Within r²SCAN+rVV10, CsErS2 [R-3m] (at 300 K) is found to have an a-axis lattice thermal conductivity of a single 100 nm grain of 3.5 W/m-K, an intragranular κ_lat along the b axis (grain size 100 nm) of 3.5 W/m-K and a phonon thermal conductivity in the c direction inside one 100 nm grain of 1.9 W/m-K.

Within r²SCAN+rVV10, ordered GaSb0.5P0.5 [P-4m2] (300 K) is found to have an a-axis lattice thermal conductivity of a single 100 nm grain of 11 W/m-K, an intragranular κ_lat along the b axis (grain size 100 nm) of 11 W/m-K and a phonon thermal conductivity in the c direction inside one 100 nm grain of 8.2 W/m-K.